According to transition-state theory on optB88-vdW//r²SCAN+rVV10, the reaction Mo(PhEt)2 → Mo(PhEt)* + PhEt* (Mo(PhEt)2 = bis(ethylbenzene)molybdenum) at a full inhibitor layer of 3-hexyne (bound by hexyne → C6H9* + ½ H2; 3.3 per nm²) on Mo(110) (clean surface) (1.54 nm² cell, gas at 10 Pa) (remark: not checked against measurements; a structure isn't fully relaxed; a surface atom is drawn up, over an unknown barrier; from a constrained structure, not a true saddle; its electronic state is in doubt; the final products' energy is unknown; the inhibitors move aside, over an unknown barrier; with estimated vibrations) has a log10 of the site-normalised net rate (s⁻¹) at 150 °C, parallel reactions not considered of -92.9, a log10 of the site-normalised net rate (s⁻¹) at 250 °C, parallel reactions not considered of -75.4 and a log10 of the site-normalised net rate (s⁻¹) at 350 °C, parallel reactions not considered of -63.4.
At the transition-state theory on ωB97M-V//r²SCAN+rVV10 level, the reaction N-H* + Ru(tmm)(CO)3 → N-Ru(CO)3(tmm·H)* (Ru(tmm)(CO)3 = tricarbonyl(trimethylenemethane)ruthenium) at a full inhibitor layer of butylamine (bound by BuNH2 → C4H11N*; 1.7 per nm²) on amorphous Si3N4 with 4.3 NH2 and 4.3 NH per nm² (1.16 nm² cell, gas at 10 Pa) (remark: not checked against measurements; a higher saddle may lie on the way; an unconfirmed saddle; its edge-sharing tetrahedra may be unusually reactive; one patch of a glass that a learned potential made; other bonds change too; the product can fall back, so it assumes a further step that takes 1 s; the slab has a lower form; with estimated vibrations) shows a log10 of the site-normalised net rate (s⁻¹) at 150 °C, parallel reactions not considered of -10.2, a log10 of the site-normalised net rate (s⁻¹) at 250 °C, parallel reactions not considered of -8.6 and a log10 of the site-normalised net rate (s⁻¹) at 350 °C, parallel reactions not considered of -7.7.
At the transition-state theory on ωB97M-V//r²SCAN+rVV10 level, the reaction [C4H7O2]* + Ru(tmm)(CO)3 → [C4H7O2]Ru(tmm)(CO)2* + CO (Ru(tmm)(CO)3 = tricarbonyl(trimethylenemethane)ruthenium) at a full inhibitor layer of butanoic acid (bound by nPrCOOH + OH* → C4H7O2* + H2O; 0.7 per nm²) on methylated amorphous SiO2 (a model of SiOCH), with 2.8 Si-CH3 and 1.4 OH per nm² (1.45 nm² cell, gas at 10 Pa) (remark: not checked against measurements; an unconfirmed saddle; one patch of a glass that a learned potential made; the slab may have a lower form; with estimated vibrations) shows a log10 of the site-normalised net rate (s⁻¹) at 150 °C, parallel reactions not considered of -16.8, a log10 of the site-normalised net rate (s⁻¹) at 250 °C, parallel reactions not considered of -13.7 and a log10 of the site-normalised net rate (s⁻¹) at 350 °C, parallel reactions not considered of -11.6.
According to transition-state theory on HSE06-D3(BJ)//r²SCAN+rVV10, the reaction O-H* + Hf(MeCp)2Me2 → O-Hf(MeCp)Me2* + MeCpH (Hf(MeCp)2Me2 = dimethylbis(methylcyclopentadienyl)hafnium) at a full inhibitor layer of (dimethylamino)trimethylsilane (bound by SiMe3(NMe2) + H* → SiC3H9* + C2H7N; 2.5 per nm²) on a-HfO2 with a surface OH coverage of 6.7 per nm² (1.19 nm² cell, gas at 10 Pa) (remark: not checked against measurements; from a constrained structure, not a true saddle; one patch of a glass that a learned potential made; the final products' energy is unknown; with estimated vibrations) has a log10 of the site-normalised net rate (s⁻¹) at 150 °C, parallel reactions not considered of -38.3, a log10 of the site-normalised net rate (s⁻¹) at 250 °C, parallel reactions not considered of -31.5 and a log10 of the site-normalised net rate (s⁻¹) at 350 °C, parallel reactions not considered of -26.8.
At the transition-state theory on rev-vdW-DF2//r²SCAN+rVV10 level, the reaction RuCp2 → C10H9Ru* + H* (by C-H scission; RuCp2 = bis(cyclopentadienyl)ruthenium) on TiN(111) with a full monolayer of O at the next-layer N lattice sites and 1/3 ML H bonded to O (0.93 nm² cell, gas at 10 Pa) (remark: this method missed its lab check on sticking probabilities; a structure isn't fully relaxed; the product can fall back, so it assumes a further step that takes 1 s; with estimated vibrations) shows a log10 of the site-normalised net rate (s⁻¹) at 150 °C, parallel reactions not considered of -30.3, a log10 of the site-normalised net rate (s⁻¹) at 250 °C, parallel reactions not considered of -24.5, a log10 of the site-normalised net rate (s⁻¹) at 350 °C, parallel reactions not considered of -21.5 and a log10 of the site-normalised net rate (s⁻¹) at 450 °C, parallel reactions not considered of -20.3.
At the transition-state theory on HSE06-D3(BJ)//r²SCAN+rVV10 level, the reaction O-H* + SiH3Cl → O-SiH2Cl* + H2 on amorphous Al2O3 with 7.2 OH per nm² (1.11 nm² cell, gas at 10 Pa) (remark: r2SCAN+rVV10 missed its lab check on sticking probabilities; a higher saddle may lie on the way; includes a surface proton's move; one patch of a glass that a learned potential made; other bonds change too; the slab has a lower form; with estimated vibrations) shows a log10 of the site-normalised net rate (s⁻¹) at 150 °C, parallel reactions not considered of -1.5, a log10 of the site-normalised net rate (s⁻¹) at 250 °C, parallel reactions not considered of -1.2, a log10 of the site-normalised net rate (s⁻¹) at 350 °C, parallel reactions not considered of -1.0 and a log10 of the site-normalised net rate (s⁻¹) at 450 °C, parallel reactions not considered of -0.9.
According to transition-state theory on rev-vdW-DF2//r²SCAN+rVV10, the reaction IMe → C5H7N2* + H* (by C-H scission; IMe = 1,3-dimethylimidazol-2-ylidene) on W(110) (clean surface) (1.13 nm² cell, gas at 10 Pa) (remark: this method missed its lab check on sticking probabilities; assumes that the H is carried off) has a log10 of the site-normalised net rate (s⁻¹) at 150 °C, parallel reactions not considered of 2.4, a log10 of the site-normalised net rate (s⁻¹) at 250 °C, parallel reactions not considered of 4.1, a log10 of the site-normalised net rate (s⁻¹) at 350 °C, parallel reactions not considered of 4.3 and a log10 of the site-normalised net rate (s⁻¹) at 450 °C, parallel reactions not considered of 4.3.
According to transition-state theory on optB88-vdW//r²SCAN+rVV10, the reaction RuCpEt(CO)2 → Ru(C5H5)Et(CO)* + CO* (RuCpEt(CO)2 = dicarbonyl(cyclopentadienyl)(ethyl)ruthenium) at a full inhibitor layer of butanethiol (bound by BuSH → C4H9S* + ½ H2; 5.7 per nm²), less one molecule per cell, on Ru(0001) (clean surface) (1.57 nm² cell, gas at 10 Pa) (remark: not checked against measurements; from a constrained structure, not a true saddle; the inhibitors move aside, over an unknown barrier; the product can fall back, so it assumes a further step that takes 1 s; the top may be a constrained point on the way into the layer; with estimated vibrations) has a log10 of the site-normalised net rate (s⁻¹) at 150 °C, parallel reactions not considered of -10.7, a log10 of the site-normalised net rate (s⁻¹) at 250 °C, parallel reactions not considered of -10.6 and a log10 of the site-normalised net rate (s⁻¹) at 350 °C, parallel reactions not considered of -11.2.
According to transition-state theory on HSE06-D3(BJ)//r²SCAN+rVV10, the reaction OH* + aniline → NHPh* + H2O on hydroxylated wurtzite ZnO(0001) (5.6 bridging OH/nm²) (1.08 nm² cell, gas at 10 Pa) (remark: r2SCAN+rVV10 missed its lab check on sticking probabilities; includes a rearrangement of the surface; no saddle was found; the polar slab has an unscreened field) has a log10 of the site-normalised net rate (s⁻¹) at 150 °C, parallel reactions not considered of 2.6, a log10 of the site-normalised net rate (s⁻¹) at 250 °C, parallel reactions not considered of 4.3, a log10 of the site-normalised net rate (s⁻¹) at 350 °C, parallel reactions not considered of 4.3 and a log10 of the site-normalised net rate (s⁻¹) at 450 °C, parallel reactions not considered of 4.3.